oxygen vacancy in amorphous indium–gallium oxide (In:Ga atomic ratio 3:1), 180-atom model no. 8 by HSE06 + transition-state theory with r2SCAN prefactors (remark: a learned potential made the glass; not checked against measurements; corrected for the glass's own relaxation) => log10 of the defect diffusivity in cm²/s, charge +2, 100 °C -21.4, log10 of the defect diffusivity in cm²/s, charge +2, 200 °C -16.8, log10 of the defect diffusivity in cm²/s, charge +2, 300 °C -13.8, log10 of the defect diffusivity in cm²/s, charge +2, 400 °C -11.7
short-circuited Mo(110)/Hf0.5Zr0.5O2(001)/Mo(110) capacitor with a polar Pca2_1 film, 8 cation layers thick, ordered alloy, bcc Mo strained to match the film, abrupt single-domain model, polarization referenced to cubic fluorite, top interface with all outermost cations replaced by Al and 1/2 O removed per outermost cation, polarization pointing away from that interface by LDA on r2SCAN+rVV10 geometries (remark: not checked against measurements) => shift in the top-electrode electron injection barrier, referenced to the stoichiometric interface 1.00 eV
adsorbed NH3 on a bare β-Mo2N (001) surface, undissociated, 0.69 molecules/nm² by vdW-DF2 (remark: the surface is metastable, as it has a lower form) => d_min(N_ads-Mo_surf) 2.34 Å
the reaction Mo((CH3)3CN)(N(CH3)2)* → Mo(N(CH3)2)* + (CH3)3CN* on Mo(321) by r2SCAN+rVV10//rev-vdW-DF2 (remark: the same calculation in rev-vdW-DF2 missed its lab check; a ligand is bound by another atom than usual) => activation barrier relative to the adsorbed reactant 0.77 eV
amorphous AlN, reaction Al-N + HCl → Al-Cl + H-N of one molecule with one Al-N bond, lowest found in a search over such bonds by r2SCAN+rVV10 (remark: this method missed its lab check on reaction energies; a learned potential made the glass; the search is unsure in glasses with a metal; the attacked bond doesn't fully break) => energy of reaction from the separated gas molecule and glass, negative when energetically favored -0.74 eV
second transition state in the aqueous cleavage of the Si-O bond of Si(CH=CH2)(OH)2-OSiH3 (a cluster model of a low-k film or a silane's monolayer) by water, 3 further explicit waters, in pure water, associative path; at this point: Si-O breaks and H transfer by B3LYP-D4/C-PCM => silicon–oxygen separation along the bond to the leaving group 1.913 Å, magnitude of the imaginary wavenumber 547 cm⁻¹
amorphous InGaZnO4 (cooled at 270 K/ps), O atom (bonded to 2 In and 2 Zn; 2.69 Å from the defect) at an O vacancy holding one H (charge -1; as H on metal; the missing O was bonded to 1 In, 1 Ga and 2 Zn; nearest metals Zn at 1.7 Å, Zn at 1.8 Å, Ga at 1.8 Å, In at 2.6 Å and Zn at 3.3 Å) by LAK on r2SCAN geometries (remark: such values missed their lab check; a learned potential made the glass; it may ionize in a larger cell; metals trap two of the electrons, and in HSE06 such forms are almost never as stable as charge +1) => electric quadrupole coupling constant C_Q of the O-17 nucleus 2.76 MHz
bare W(100), one impact of a neutral 8 eV He atom, incident along the normal, on a line that passes 1.86 Å from W at the top and 1.99 Å from W at the top, slab at 0 K, depths below the host's highest atom, negative above it by r2SCAN molecular dynamics (remark: one trajectory, not a mean) => increase in potential energy at t = 22.8 fs 6.52 eV, increase in potential energy at t = 26.6 fs 5.77 eV, increase in potential energy at t = 40.8 fs 3.68 eV, increase in potential energy at t = 49.3 fs 1.05 eV, increase in potential energy at t = 53 fs 0.73 eV, increase in potential energy at t = 60.2 fs 0.67 eV
wurtzite AlN alloyed with Sc at 16.7% of the cation sites, cell and ions relaxed to zero stress, one Al40Sc8N48 SQS cell, single ferroelectric domain by DFT (PBEsol) => piezoelectric tensor component d33 12.5 pm/V, piezoelectric tensor component d31 -4.8 pm/V, piezoelectric tensor component d15 -3.0 pm/V, effective piezoelectric coefficient d33,f of a clamped film along c 7.99 pm/V
gas-phase dissociative electron attachment e⁻ + Ti(OEt)2 → Ti(OEt) + OEt⁻ by B2GP-PLYP-D3(BJ)//ωB97X-D3(BJ) (remark: not checked against measurements; a ground state's spin is unsure) => thermodynamic threshold energy at 0 K 3.50 eV
AlMe2Cl adsorbed on 4H-SiC(0001), with one H on each top Si atom, undissociated, 1.02 molecules/nm² by r2SCAN+rVV10 => minimum non-bonding separation of adsorbate Al from surface H 2.37 Å, maximum adsorption-induced Al–Cl bond length change 0.012 Å
amorphous SiBCN network in which 8% of the atoms are hydrogen (simulation cell Si28B24N54C8H10), one CO molecule, bottleneck in one cell, ring of 7 Si + 2 B + 9 N, center 1.65 Å from the closest atom of the pristine glass, closest contact d(C–H) = 1.93 Å by transition-state theory on r2SCAN+rVV10 (remark: not checked against measurements; the glass is a bond-switching model; for the intact gas, which may also react with the glass; uncertain by an order of magnitude or more; a real film may be far more permeable) => log_10 of the 200 °C dilute-gas permeability through that cell, expressed in mol s⁻¹ m⁻¹ Pa⁻¹ -21.6, log_10 of the 400 °C dilute-gas permeability through that cell, expressed in mol s⁻¹ m⁻¹ Pa⁻¹ -19.7